DFT results

Q: What does PBEsol give for C2HfSi (P6_3mc, hexagonal) (-0.75% biaxial strain parallel to (0001))?
A: The strain normal to the (0001) plane is 0.692 %.

Task: estimate the PBEsol result for Sc5Al3N8 (R-3m) (at 8 GPa) (remark: doubtful: the gap is so narrow that the bands may be inverted).
Answer: hole mass (harmonic mean over directions) 0.437 m_e

Q: What does LDA give for TiMoVN3 (Imm2) (at 3 GPa)?
A: The volume is 9.0 Å³/atom.

Task: estimate the LDA result for MoSeTe (R3m).
Answer: elastic constant C13 18.94 GPa, elastic constant C33 47.33 GPa and elastic constant C44 20.90 GPa